Simulation summary

compound; case; functional; remark; result
low-density amorphous structure of InGaZnO4 at 4.75 grams per cubic centimetre; 24 In atoms, defect-free quenched configuration #8; HSE06 on r2SCAN geometries; "such values missed their lab check, which had only other elements; a learned potential made the glass"; "mean absolute ¹¹⁵In quadrupolar coupling constant C_Q over all sites 199 MHz; mean abs(C_Q) of ¹¹⁵In (5 sites, In–O CN = 4) 209 MHz; mean abs(C_Q) of ¹¹⁵In (14 sites, In–O CN = 5) 203 MHz; mean abs(C_Q) of ¹¹⁵In (5 sites, In–O CN = 6) 175 MHz"
TiO2 (anatase, 8 f.u. cell, 1 Si in place of Ti); (001) film at -2% biaxial strain, space group P2, the ideal anatase cell's axes a ≤ b, single domain at 0 K and fixed strain; DFT-LDA; the same calculation in r2SCAN+rVV10 missed its lab check; "lowest principal value of the static dielectric constant κ 23.3; middle principal value of the diagonalised static permittivity tensor 28.3; static relative permittivity εr (maximum principal value) 29.6"